DFT results

A (110)-oriented surface of cubic EuB$_{6}$ (europium hexaboride) [No. 221] (film thickness 8.8 Å) was studied in DFT (PBEsol), where its largest on-site spin moment equals 6.641 μ_B.
Within r2SCAN+rVV10, orthorhombic Sn2AsBr [Pmn21, No. 31] is found to have a calculated VBM–CBM gap of 0.45 eV.
cubic SnGe$_{3}$Te$_{4}$ [No. 221] was studied in PET-MAD-S 1.6 (machine-learned potential) (remark: doubtful: the cell and its end members may not have kept one structure), where its formation energy referenced to the Fm$\bar{3}$m phases of SnTe and GeTe equals 23.92 meV per atom.
A (11$\bar{2}$0)-oriented surface of trigonal CSi$_{3}$ [No. 156] (film thickness 11.8 Å) was studied in r2SCAN meta-GGA, where its work function equals 4.67 eV.
A (10$\bar{1}$0)-oriented surface of 2H-gallium(III) phosphide (film thickness 10.0 Å) was studied in PBE0@PBE, where its E$_{vac}$ − E$_{CBM}$ equals 3.19 eV. Experiment gives GaP (cubic, F-43m) an electron affinity of 3.8 eV.
Within DFT (PBEsol), Pb5SSe2Te2 [R3m] is found to have a V/N of 29.7 A^3/atom.
Within HSE06 hybrid DFT, $\mathrm{Cu_{Mg}}$ in monoclinic MgCd$_{2}$Se$_{3}$ [No. 4] (substitution level 1/4) (remark: doubtful) is found to have a total spin magnetic moment of the cell of 0.500 μ_B and a largest on-site spin moment of 0.107 μ_B.
Within DFT (PBEsol), a (11-20) film of CrNiTe2 (about 8 Å thick) is found to have a DOS near E$_{F}$ (about ±0.2 eV) of 0.768 states/eV per atom, a spin polarisation near the Fermi level of 26.13 % and a largest on-site spin moment of 3.186 μ_B.